DFT results

The (10-10) surface plane of PtNi3 intermetallic in R-3m (6.0 Å thick film) was studied in r2SCAN meta-GGA, where its work function equals 4.80 eV.
Within r2SCAN meta-GGA, the (100) CdHg2STe2 surface in Imm2 (11.2 Å thick film) is found to have a surface energy of 0.21 J/m2.
A slab model of the (010) surface of La3In2 intermetallic (≈7 Å thick, In → Ga substitution at the outermost In sites) was studied in DFT (PBEsol), where its work function equals 3.81 eV.
The (010) surface plane of Sc3Rh intermetallic in Pnma (12.6 Å thick film) was studied in r2SCAN meta-GGA, where its density of states within about 0.2 eV of the Fermi level equals 1.191 states/eV per atom.
The (001) surface of HfMoGe in Pnma (4.1 Å film) was studied in optB86b-vdW, where its density of states within about 0.2 eV of the Fermi level equals 0.933 states/eV per atom.
Within r2SCAN meta-GGA, the (110) surface plane of TiTaWAl intermetallic in P4mm (4.6 Å thick film) is found to have a density of states within about 0.2 eV of the Fermi level of 1.073 states/eV per atom.
Within PET-OMAD-S (machine-learned potential), a neutral Ge monovacancy (V_Ge) (site 1 of 5) in ordered Sn0.125Ge0.875Se0.875Te0.125 in Pmm2 (32-atom supercell, referenced to the pure elements) (remark: doubtful: the cells may differ in a second way, such as a distortion that only some of them made, so their differences needn't come from the stated change) is found to have a defect formation energy of 0.18 eV.
the gold gallium antimonide Au2Ga2Sb in P63/mmc was studied in HSE06 hybrid DFT, where its density of states within about 0.2 eV of the Fermi level equals 0.293 states/eV per atom.
Zr-site Ti (Ti_Zr) (site 3 of 3) in ordered Hf0.5Zr1.5CN in Pmm2 (substitution level 1/12) was studied in OFR2, where its density of states within about 0.4 eV of the Fermi level equals 0.244 states/eV per atom.
The (11-20) surface plane of hafnium titanium niobium nitride HfTiNbN3 in P3m1 (6.2 Å thick film) was studied in HSE06 hybrid DFT, where its work function equals 3.15 eV.
Sn3PtS6Te2 in Cm was studied in r2SCAN meta-GGA, where its lattice constant a equals 12.76 Å, its lattice constant b equals 7.836 Å and its lattice constant c equals 7.407 Å.
Within SG4, a two-dimensional crystal of PtTe2 (platinum ditelluride) in P63mc (1 ML) (remark: doubtful: it includes the strain energy of another functional's geometry) is found to have an energy of formation of -0.32 eV/atom.
CrAl intermetallic in Pnma was studied in r2SCAN meta-GGA, where its net moment equals 0.00 μB/atom.
Within HSE06 hybrid DFT, Br2CdCl2Rb2 in I4/mmm is found to have a calculated band gap of 4.05 eV.
Within r2SCAN+SOC, the (10-10) surface of Au7In6Sb2 in P-3m1 (7.9 Å film) (remark: doubtful: it includes the strain energy of another functional's geometry) is found to have a surface energy of 0.50 J/m2.
Within PET-MAD-S 1.6 (machine-learned potential), the (11-20) surface plane of Y2ZnGa3 intermetallic in P3m1 (4.3 Å thick film) is found to have a surface energy of 1.35 J/m2.
A neutral C interstitial in W2MoCrN4 in P-6m2 (32-atom cell, from the pure elements) was studied in AM05 (remark: doubtful: it includes the strain energy of another functional's geometry), where its defect formation energy equals 3.96 eV.
A neutral Li monovacancy (V_Li) in LiHSe (lithium hydrogen selenide) in Cc (72-atom supercell) was studied in DFT (PBEsol) (remark: doubtful: the moment doesn't fit the electron count, so bands are partly filled on this k-mesh), where its net spin moment of the cell equals 0.507 μB and its largest spin moment on one atom equals 0.028 μB.
Neutral interstitial B (B_i) in RuIr3 intermetallic in Pm-3m (32-atom supercell) was studied in r2SCAN meta-GGA, where its density of states within about 0.4 eV of the Fermi level equals 0.853 states/eV per atom.
A neutral Co antisite on the Mo site (Co_Mo) (14-fold site) in Mo4Co3 intermetallic in Cmmm (28-atom supercell) was studied in r2SCAN+rVV10, where its density of states within about 0.4 eV of the Fermi level equals 1.004 states/eV per atom, its spin polarisation near the Fermi level equals -16.66 %, its net spin moment of the cell equals 21.36 μB and its largest spin moment on one atom equals 1.761 μB.
Zr6TiBi2 intermetallic in P-62m was studied in PET-OMAD-S (machine-learned potential), where its shear modulus (Hill average) equals 37.59 GPa, its Young's modulus (Hill average) equals 99.36 GPa, its elastic constant C11 equals 145.9 GPa, its elastic constant C12 equals 79.51 GPa, its elastic constant C13 equals 74.40 GPa and its elastic constant C33 equals 103.6 GPa.
The (111) surface of Ca6Mg2O in Fm-3m (17.5 Å film) was studied in mBEEF, where its density of states within about 0.2 eV of the Fermi level equals 0.747 states/eV per atom.
Ge2Ru3Sc3Si in P-62m was studied in r2SCAN meta-GGA, where its density of states within about 0.2 eV of the Fermi level equals 0.244 states/eV per atom.
Within DFT-LDA, vanadium-site In (In_V) in niobium vanadium oxide NbVO5 in Pnma (substitution level 1/4) (remark: doubtful) is found to have a net spin moment of the cell of 2.002 μB.